DFT results

With DFT (PBEsol), we obtain for SrPbMo2O8 (I-4) an optical anisotropy Δn (n_e − n_o) of -0.048. With r2SCAN meta-GGA, we obtain for Sr2STe (P4/nmm) (remark: doubtful: two programs disagree under PBEsol) an optical anisotropy Δn (n_e − n_o) of -0.027. Calculations on Ag₅BrI₄ (I4/mmm) with DFT (PBEsol) (remark: doubtful: two programs disagree under PBEsol) yield an optical anisotropy Δn (n_e − n_o) of 0.003. With r2SCAN meta-GGA, we obtain for Cs₂RbGaF₆ (R3̄) an optical anisotropy Δn (n_e − n_o) of 0.000. With DFT (PBEsol), we obtain for Li₂TlI₃ (P4̄m2) (remark: doubtful: two programs disagree under PBEsol) an optical anisotropy Δn (n_e − n_o) of -0.094. With DFT (PBEsol), we obtain for YAgO₂ (P6₃/mmc) (at 12 GPa) (remark: doubtful: two programs disagree under PBEsol) an optical anisotropy Δn (n_e − n_o) of -0.123. Calculations on TaNO (I4₁md) (+1.5% biaxial strain in the (001) plane) with DFT (PBEsol) (remark: doubtful: two programs disagree under PBEsol) yield an optical anisotropy Δn (n_e − n_o) of -0.140. Calculations on Cd₃ZnS₄ (P4̄3m) with DFT (PBEsol) yield an optical anisotropy Δn (n_e − n_o) of 0.000.